DFT results

Compound & Space group & Case & Functional & Energy relative to the unstrained structure [meV/atom] & ⟨σ$_∥$⟩ (tension positive) [GPa] \\
\hline
Cd$_2$AsCl & R3m & +2.4% biaxial strain parallel to (0001) & PBEsol & 8.648 & 2.030 \\